Calculated properties

| compound | system | functional | TS distance between the two Si atoms that become bonded [Å] | R(Si-H) in the transition-state geometry, new bond [Å] | d(Si–H) at the TS (bond cleaved) [Å] | lower bound on the imaginary frequency of the transition state [cm^-1] |
|---|---|---|---|---|---|---|
| H-covered Si(111) | reaction SiCl2(g) + H* → SiHCl2* (insertion in a surface bond) at a surface Si atom, 1.15 nm² cell | r²SCAN+rVV10 | 2.36 | 1.65 | 1.84 | 337 |